DFT results

r2SCAN+rVV10 predicts that Rb<sub>2</sub>CeBr<sub>6</sub> in No. 14 has a m*<sub>DOS</sub> (electrons) of 38 m0, a CB effective density of states at 300 K of 5.8e+21 per cm³, an energy of the next conduction band above the lowest one of 0.00 eV, a hole effective mass of 3.0 m0, a density of states effective mass of holes of 8.2 m0 and an effective DOS N<sub>v</sub> (T = 300 K) of 5.9e+20 per cm³.
r2SCAN gives Ba<sub>3</sub>Lu<sub>2</sub>TcO<sub>9</sub> in No. 164 a magnetisation μ<sub>0M</sub> of 0.052 T and a spin polarization P at the Fermi energy of 100 %.
r2SCAN gives Y5Fe2Ag2 in Cmce an Y 4d partial density of states at the Fermi level per eV per Y atom of 1.02, a Fe 3d partial density of states at the Fermi level per eV per Fe atom of 0.83 and an Ag 4d partial density of states at the Fermi level per eV per Ag atom of 0.042.
r2SCAN shifted to the HSE06 gap predicts that ZnTiF6 in Fm-3m has a threshold energy for direct absorption of 10 per micrometer of 7.52 eV, a direct absorption coefficient at 589 nm of 0.00 per μm and a η<sub>max</sub> of an ideal 0.5 μm thick solar cell (direct transitions only) of 0.0 %.